Calculated properties

When the recoil ejection of H from the surface of Si(111) with one H on every top Si atom and 5.2 per nm² of further H added (topmost H, bonded to 1 surface Si atom, initial velocity along the outward normal, 1.15 nm² supercell, T = 0 K) is calculated with DFT (r2SCAN), the length of its H-Si bond to the surface (before the kick) is 1.48 Å and the Bader charge of the kicked H (before the kick) is -0.62 e.